DFT results

With LAK + Landauer transport, we obtain for Al solute at the (10-13)[1-210] STGB in hcp Ru (substituting for Ru, 2.25 solute atoms per nm²) (remark: the same calculation in r2SCAN missed its lab check on pure metals' clean boundaries; may not be converged) an increase in resistance-area product over the clean boundary of 0.161 fΩ m², an area-specific resistance of 0.479 fΩ m², a 1 − T̄ (T̄ = mean electron transmission probability) of 45.8 % and an areal Landauer conductance of 0.9558 ×10¹⁵ S/m².